[r2SCAN+rVV10] amorphous SiO2 with an areal OH density of 4.1 groups/nm², reaction O-H* + HfCl4 → O-HfCl3* + HCl (first ligand exchange), surface cell area 1.45 nm² (remark: this method missed its lab check on barriers; one patch of a glass that a learned potential made; the reference surface relaxed to a lower form): Ea from the adsorbed state = 0.58 eV, relative energy of the transition state (zero = separated reactants) = -0.67 eV, backward barrier from the adsorbed products = 0.28 eV, overall energy barrier including desorption (largest rise from any state to a later one) = 0.68 eV
[RPBE//r2SCAN+rVV10] otherwise H-terminated Si(001)-(2×1), reaction SiH3* + H* → SiH2* + H2(g) (elimination from an adsorbed fragment; the group's H leaves with the other site's H, and its Si atom bonds to that site) at neighbouring atoms of two dimers in one row (Si-SiH3 and Si-H), surface cell area 2.36 nm² (remark: not checked against measurements): forward activation energy = 3.03 eV, backward barrier from the adsorbed products = 1.92 eV